First-principles data

Within HSE06, hydrogen at an interstitial site in corundum (Al$_{2}$O$_{3}$) (charge 0, spin 1/2, about S6 symmetry, nucleus: Al with 6 O at 1.89 to 1.97 Å and 1 H at 1.93 Å, 1.93 Å from the atom with the most spin, mean of 2 alike) (remark: this charge is never the stable one) is found to have a ²⁷Al quadrupolar coupling constant of 0.63 MHz, an integrated spin magnetization in the atom's Voronoi volume of 0.003 electrons, an integrated s spin density inside the atomic PAW sphere of -0.003 electrons and a d-projected spin magnetization within the atom's PAW sphere of 0.006 electrons. Al on N's site in wurtzite AlN (P63mc) (charge 0, spin 1, about C3v symmetry, nucleus: Al with 4 Al at 2.29 to 2.33 Å, part of the defect and with the most spin) was studied in DD-PBE0 on HSE06 geometries, where its ²⁷Al quadrupolar coupling constant equals -26.8 MHz and its integrated spin magnetization in the atom's Voronoi volume equals 0.761 electrons.